Simulation summary

Calculations on a silicon interstitial (Si_i) in molybdenum dinitride [P-6m2] with r²SCAN (remark: with the framework broken) yield a binding energy of a single interstitial Si atom of -5.36 eV.
With r²SCAN, we obtain for a silicon interstitial (Si_i) in Ti5NbC4 [C2/m] a binding energy of a single interstitial Si atom of -0.73 eV, a V(host + one Si atom) − V(host) of 15.8 Å³ and a change in total magnetization of the cell upon insertion of one Si atom of -2.07 μ_B.
With r²SCAN, we obtain for interstitial silicon (Si_i) in Fe4AlSi3 [P4/mmm] (remark: with the framework broken) a binding energy of a single interstitial Si atom of -7.00 eV.
Calculations on interstitial Si in Mn2Fe7 [P-3m1] with r²SCAN (remark: with the framework broken) yield a binding energy of a single interstitial Si atom of -0.73 eV.
Calculations on a silicon interstitial (Si_i) in Sc6Sb5Te [C2/m] with r2SCAN+rVV10 yield a binding energy of a single interstitial Si atom of -3.05 eV, a V(host + one Si atom) − V(host) of 21.2 Å³ and a change in total magnetization of the cell upon insertion of one Si atom of 0.00 μ_B.
With r²SCAN, we obtain for a silicon interstitial (Si_i) in Co5Ga [C2/m] (remark: with the framework broken) a binding energy of a single interstitial Si atom of -2.33 eV.
With r²SCAN, we obtain for a silicon interstitial (Si_i) in Ti2ZnN [Cmcm] a binding energy of a single interstitial Si atom of -0.69 eV, a V(host + one Si atom) − V(host) of 12.3 Å³ and a change in total magnetization of the cell upon insertion of one Si atom of 0.00 μ_B.
Calculations on interstitial Si in MgHg2Se2S [Cmc21] with r2SCAN+rVV10 (remark: with the framework broken) yield a binding energy of a single interstitial Si atom of -1.77 eV.